{"formula": "Bi(SO₄)F", "sg": "C2/m", "case": "electrons", "xc": "HSE06 with spin–orbit coupling", "S at carrier concentration 1e+18 cm⁻³ and T = 600 K [μV/K]": -666, "S at carrier concentration 1e+19 cm⁻³ and T = 600 K [μV/K]": -468, "S at carrier concentration 1e+20 cm⁻³ and T = 600 K [μV/K]": -274, "S at carrier concentration 1e+21 cm⁻³ and T = 600 K [μV/K]": -108}
{"formula": "MgCdTeSe", "sg": "I2₁2₁2₁", "case": "electrons", "xc": "r2SCAN with spin–orbit coupling", "S at carrier concentration 1e+18 cm⁻³ and T = 600 K [μV/K]": -365, "S at carrier concentration 1e+19 cm⁻³ and T = 600 K [μV/K]": -180, "S at carrier concentration 1e+20 cm⁻³ and T = 600 K [μV/K]": -58}
{"formula": "Zr₂Ni₂GaBi", "sg": "I4̄2d", "case": "holes", "xc": "r2SCAN with spin–orbit coupling", "remark": "The undoped crystal's own electrons and holes change the coefficient by 10 μV/K or more up to 10¹⁹ per cm³ at 600 K and up to 10²⁰ at 900 K, and the second set's often at heavier doping and lower temperature too. Those values, of which some even have their sign reversed, hang on the gap, and on giving electrons and holes the same relaxation time. HSE06 gives these bands a gap of 0.60 eV", "S at carrier concentration 1e+18 cm⁻³ and T = 600 K [μV/K]": 244, "S at carrier concentration 1e+19 cm⁻³ and T = 600 K [μV/K]": 521, "S at carrier concentration 1e+20 cm⁻³ and T = 600 K [μV/K]": 335, "S at carrier concentration 1e+21 cm⁻³ and T = 600 K [μV/K]": 148}
{"formula": "Li₂PdO₂", "sg": "Immm", "case": "electrons", "xc": "HSE06 with spin–orbit coupling", "S at carrier concentration 1e+18 cm⁻³ and T = 600 K [μV/K]": -678, "S at carrier concentration 1e+19 cm⁻³ and T = 600 K [μV/K]": -480, "S at carrier concentration 1e+20 cm⁻³ and T = 600 K [μV/K]": -286, "S at carrier concentration 1e+21 cm⁻³ and T = 600 K [μV/K]": -119}
{"formula": "Ca3GeN3", "sg": "R-3", "case": "electrons", "xc": "HSE06 with spin–orbit coupling", "S at carrier concentration 1e+18 cm⁻³ and T = 600 K [μV/K]": -555, "S at carrier concentration 1e+19 cm⁻³ and T = 600 K [μV/K]": -358, "S at carrier concentration 1e+20 cm⁻³ and T = 600 K [μV/K]": -171, "S at carrier concentration 1e+21 cm⁻³ and T = 600 K [μV/K]": -42}
{"formula": "neodymium scandate", "sg": "Pnma", "case": "electrons", "xc": "r2SCAN with spin–orbit coupling", "S at carrier concentration 1e+18 cm⁻³ and T = 600 K [μV/K]": -752, "S at carrier concentration 1e+19 cm⁻³ and T = 600 K [μV/K]": -553, "S at carrier concentration 1e+20 cm⁻³ and T = 600 K [μV/K]": -357, "S at carrier concentration 1e+21 cm⁻³ and T = 600 K [μV/K]": -176}
{"formula": "SrV₂F₁₂", "sg": "P4̄m2", "case": "electrons", "xc": "r2SCAN with spin–orbit coupling", "remark": "The electrons are so heavy that they may hop rather than move in bands, which the calculation assumes", "S at carrier concentration 1e+18 cm⁻³ and T = 600 K [μV/K]": -820, "S at carrier concentration 1e+19 cm⁻³ and T = 600 K [μV/K]": -622, "S at carrier concentration 1e+20 cm⁻³ and T = 600 K [μV/K]": -424, "S at carrier concentration 1e+21 cm⁻³ and T = 600 K [μV/K]": -228}
{"formula": "Ca₂GeB₂O₇", "sg": "P4̄2₁m", "case": "holes", "xc": "r2SCAN with spin–orbit coupling", "remark": "The holes are so heavy that they may hop rather than move in bands, which the calculation assumes", "S at carrier concentration 1e+18 cm⁻³ and T = 600 K [μV/K]": 880, "S at carrier concentration 1e+19 cm⁻³ and T = 600 K [μV/K]": 682, "S at carrier concentration 1e+20 cm⁻³ and T = 600 K [μV/K]": 483, "S at carrier concentration 1e+21 cm⁻³ and T = 600 K [μV/K]": 285}
{"formula": "zinc dicyanamide", "sg": "Pnma", "case": "holes", "xc": "r2SCAN with spin–orbit coupling", "remark": "The holes are so heavy that they may hop rather than move in bands, which the calculation assumes", "S at carrier concentration 1e+18 cm⁻³ and T = 600 K [μV/K]": 840, "S at carrier concentration 1e+19 cm⁻³ and T = 600 K [μV/K]": 641, "S at carrier concentration 1e+20 cm⁻³ and T = 600 K [μV/K]": 443, "S at carrier concentration 1e+21 cm⁻³ and T = 600 K [μV/K]": 242}
{"formula": "Sc2GaF9", "sg": "P-3m1", "case": "electrons", "xc": "r2SCAN with spin–orbit coupling", "remark": "The electrons are so heavy that they may hop rather than move in bands, which the calculation assumes", "S at carrier concentration 1e+18 cm⁻³ and T = 600 K [μV/K]": -897, "S at carrier concentration 1e+19 cm⁻³ and T = 600 K [μV/K]": -699, "S at carrier concentration 1e+20 cm⁻³ and T = 600 K [μV/K]": -500, "S at carrier concentration 1e+21 cm⁻³ and T = 600 K [μV/K]": -301}
{"formula": "WMo₂Se₄S₂", "sg": "P3m1", "case": "holes", "xc": "r2SCAN with spin–orbit coupling", "remark": "The undoped crystal's own electrons and holes change the coefficient by 10 μV/K or more up to 10¹⁹ per cm³ at 900 K, and the second set's often at heavier doping and lower temperature too. Those values hang on the gap, and on giving electrons and holes the same relaxation time. r2SCAN usually makes a gap too narrow. HSE06 gives these bands a gap of 1.13 eV", "S at carrier concentration 1e+18 cm⁻³ and T = 600 K [μV/K]": 594, "S at carrier concentration 1e+19 cm⁻³ and T = 600 K [μV/K]": 401, "S at carrier concentration 1e+20 cm⁻³ and T = 600 K [μV/K]": 222, "S at carrier concentration 1e+21 cm⁻³ and T = 600 K [μV/K]": 91}
{"formula": "Ge2Se3S", "sg": "Cm", "case": "electrons", "xc": "HSE06 with spin–orbit coupling", "S at carrier concentration 1e+18 cm⁻³ and T = 600 K [μV/K]": -498, "S at carrier concentration 1e+19 cm⁻³ and T = 600 K [μV/K]": -302, "S at carrier concentration 1e+20 cm⁻³ and T = 600 K [μV/K]": -129}
{"formula": "LiBeBO3", "sg": "P-1", "case": "electrons", "xc": "HSE06 with spin–orbit coupling", "S at carrier concentration 1e+18 cm⁻³ and T = 600 K [μV/K]": -534, "S at carrier concentration 1e+19 cm⁻³ and T = 600 K [μV/K]": -338, "S at carrier concentration 1e+20 cm⁻³ and T = 600 K [μV/K]": -159, "S at carrier concentration 1e+21 cm⁻³ and T = 600 K [μV/K]": -71}
{"formula": "Ag₂BeSiS₄", "sg": "I4̄", "case": "electrons", "xc": "r2SCAN with spin–orbit coupling", "S at carrier concentration 1e+18 cm⁻³ and T = 600 K [μV/K]": -432, "S at carrier concentration 1e+19 cm⁻³ and T = 600 K [μV/K]": -244, "S at carrier concentration 1e+20 cm⁻³ and T = 600 K [μV/K]": -116}
{"formula": "Zr₂Pt₂AlSb", "sg": "I4̄2d", "case": "electrons", "xc": "HSE06 with spin–orbit coupling", "S at carrier concentration 1e+18 cm⁻³ and T = 600 K [μV/K]": -666, "S at carrier concentration 1e+19 cm⁻³ and T = 600 K [μV/K]": -468, "S at carrier concentration 1e+20 cm⁻³ and T = 600 K [μV/K]": -276, "S at carrier concentration 1e+21 cm⁻³ and T = 600 K [μV/K]": -107}
{"formula": "ScV₃O₉", "sg": "C2/c", "case": "holes", "xc": "HSE06 with spin–orbit coupling", "remark": "The holes are so heavy that they may hop rather than move in bands, which the calculation assumes", "S at carrier concentration 1e+18 cm⁻³ and T = 600 K [μV/K]": 811, "S at carrier concentration 1e+19 cm⁻³ and T = 600 K [μV/K]": 613, "S at carrier concentration 1e+20 cm⁻³ and T = 600 K [μV/K]": 414, "S at carrier concentration 1e+21 cm⁻³ and T = 600 K [μV/K]": 214}